Calculated properties

formula	symmetry	system	theory	remark	result
triclinic MgH₂MoO₅	P1̄	-1% uniaxial strain along [001]	DFT-LDA	-	calculated smallest direct gap 3.976 eV
BaSrHf2O6	Pmm2	+1% biaxial strain in the (100) plane	SevenNet-l3i5+D3(BJ) (machine-learned potential)	doubtful	energy relative to the unstrained cell 3.277 meV/atom; mean in-plane stress, positive in tension 3.598 GPa